DFT results

Within r²SCAN, SrPdSb₃ (I4mm) is found to have a K0 of 62 GPa. LuSc₂ZnN (P4/mmm) was studied in HSE, where its K0 equals 107 GPa.